NaCl-type tin arsenide by r2SCAN+rVV10 -> rise of pressure for each kelvin at fixed volume and 300 K by r2SCAN 3.76 MPa/K